Calculations on Al3VO6(101) surface [#148] with r2SCAN+U yield a surface energy of 1.70 J m⁻².

Calculations on La4Mg7Ge6(100) surface [#12] with r²SCAN yield a surface energy of 0.87 J m⁻².

Calculations on Ti3CuO(010) surface [#63] with r²SCAN yield a surface energy of 2.03 J m⁻².

Calculations on the (311) surface of Li2CuZn [Fm-3m] with r²SCAN yield a surface energy of 0.81 J m⁻².

Calculations on Cr3Si-type Mo3Sn(110) surface with PBEsol yield a surface energy of 2.52 J m⁻².

Calculations on Pt5Al(10-11) surface [#189] with r²SCAN yield a surface energy of 1.71 J m⁻².

Calculations on CsCu2NbO4(310) surface [#140] with r²SCAN yield a surface energy of 0.05 J m⁻².

With r²SCAN, we obtain for NaAg2Mg2Ga3S8(101) surface [#3] a surface energy of 0.52 J m⁻².

Calculations on the (010) facet of Ca3(PO4)2 (tricalcium phosphate) [#14] with r²SCAN (remark: perhaps lowered by a distortion) yield a surface energy of 0.70 J m⁻².

Calculations on V3Mo2Re4N8(0001) surface [#157] with r²SCAN yield a surface energy of 2.46 J m⁻².

Calculations on Zr3Al(111) surface [#223] with r²SCAN yield a surface energy of 1.75 J m⁻².

Calculations on NbCuAg(10-11) surface [#187] with r²SCAN yield a surface energy of 1.75 J m⁻².